scalar-relativistic MP2 run on isolated neutral Zn–Pd atom pair, lowest electronic state found, relative to the separated-atom limit (remark: not checked against measurements) finished: interaction energy at a separation of 2 Å = -0.661 eV, interaction energy at a separation of 2.2 Å = -1.260 eV
scalar-relativistic Hartree-Fock run on isolated neutral Cl–Ca atom pair, lowest electronic state found, relative to the separated-atom limit (remark: not checked against measurements) finished: interaction energy at a separation of 1 Å = 89.60 eV, interaction energy at a separation of 1.1 Å = 61.29 eV, interaction energy at a separation of 1.2 Å = 43.26 eV, interaction energy at a separation of 1.3 Å = 30.83 eV, interaction energy at a separation of 1.4 Å = 21.69 eV, interaction energy at a separation of 1.5 Å = 14.39 eV
scalar-relativistic CCSD(T) run on isolated neutral H–Cr atom pair, lowest electronic state found, relative to the separated-atom limit (remark: not checked against measurements) finished: interaction energy at a separation of 0.8 Å = 12.89 eV, interaction energy at a separation of 0.9 Å = 7.353 eV, interaction energy at a separation of 1 Å = 3.737 eV, interaction energy at a separation of 1.1 Å = 1.350 eV, interaction energy at a separation of 1.2 Å = -0.207 eV, interaction energy at a separation of 1.3 Å = -1.186 eV
scalar-relativistic r2SCAN run on isolated neutral Lu–Ir atom pair, lowest electronic state found, relative to the separated-atom limit (remark: not checked against measurements; lacks spin-orbit coupling, which matters here) finished: interaction energy at a separation of 1.8 Å = -1.733 eV, interaction energy at a separation of 2 Å = -4.637 eV
scalar-relativistic r2SCAN run on isolated neutral Xe–Hf atom pair, lowest electronic state found, relative to the separated-atom limit (remark: not checked against measurements; lacks spin-orbit coupling, which matters here) finished: interaction energy at a separation of 2 Å = 7.821 eV, interaction energy at a separation of 2.2 Å = 3.855 eV, interaction energy at a separation of 2.4 Å = 1.931 eV, interaction energy at a separation of 2.6 Å = 0.951 eV, interaction energy at a separation of 2.8 Å = 0.477 eV, interaction energy at a separation of 3 Å = 0.248 eV
scalar-relativistic Hartree-Fock run on isolated neutral Pt–Au atom pair, lowest electronic state found, relative to the separated-atom limit (remark: not checked against measurements; lacks spin-orbit coupling, which matters here) finished: interaction energy at a separation of 2 Å = 3.542 eV, interaction energy at a separation of 2.2 Å = 0.586 eV, interaction energy at a separation of 2.4 Å = -0.549 eV
scalar-relativistic r2SCAN run on an isolated pair of neutral Cu atoms, lowest electronic state found, relative to the separate atoms (remark: not checked against measurements) finished: interaction energy at a separation of 0.6 Å = 686.6 eV, interaction energy at a separation of 0.7 Å = 406.6 eV, interaction energy at a separation of 0.8 Å = 243.3 eV, interaction energy at a separation of 0.9 Å = 145.0 eV, interaction energy at a separation of 1 Å = 87.56 eV, interaction energy at a separation of 1.1 Å = 53.26 eV
scalar-relativistic PBE0 run on isolated neutral Cl–Sn atom pair, lowest electronic state found, relative to the separated-atom limit (remark: not checked against measurements) finished: interaction energy at a separation of 2 Å = -2.508 eV, interaction energy at a separation of 2.2 Å = -3.724 eV
scalar-relativistic Hartree-Fock run on isolated neutral Se–Sb atom pair, lowest electronic state found, relative to the separated-atom limit (remark: not checked against measurements) finished: interaction energy at a separation of 0.3 Å = 10331.1 eV, interaction energy at a separation of 0.35 Å = 7013.9 eV, interaction energy at a separation of 0.4 Å = 4955.6 eV, interaction energy at a separation of 0.45 Å = 3485.7 eV, interaction energy at a separation of 0.5 Å = 2520.5 eV, interaction energy at a separation of 0.6 Å = 1429.4 eV
scalar-relativistic r2SCAN run on an isolated pair of neutral K atoms, lowest electronic state found, relative to the separate atoms (remark: not checked against measurements) finished: interaction energy at a separation of 0.2 Å = 7125.1 eV, interaction energy at a separation of 0.25 Å = 4584.3 eV, interaction energy at a separation of 0.3 Å = 3086.3 eV, interaction energy at a separation of 0.35 Å = 2119.7 eV, interaction energy at a separation of 0.4 Å = 1509.3 eV, interaction energy at a separation of 0.45 Å = 1112.1 eV
scalar-relativistic PBE0 run on an isolated pair of neutral Y and Xe atoms, lowest electronic state found, relative to the separate atoms (remark: not checked against measurements) finished: interaction energy at a separation of 2.4 Å = 2.349 eV, interaction energy at a separation of 2.6 Å = 1.190 eV, interaction energy at a separation of 2.8 Å = 0.620 eV, interaction energy at a separation of 3 Å = 0.338 eV, interaction energy at a separation of 3.25 Å = 0.169 eV, interaction energy at a separation of 3.5 Å = 0.086 eV
scalar-relativistic Hartree-Fock run on isolated neutral Rb–Sr atom pair, lowest electronic state found, relative to the separated-atom limit (remark: not checked against measurements) finished: interaction energy at a separation of 1.3 Å = 76.72 eV, interaction energy at a separation of 1.4 Å = 55.70 eV, interaction energy at a separation of 1.5 Å = 41.00 eV, interaction energy at a separation of 1.6 Å = 30.41 eV, interaction energy at a separation of 1.8 Å = 17.24 eV, interaction energy at a separation of 2 Å = 10.18 eV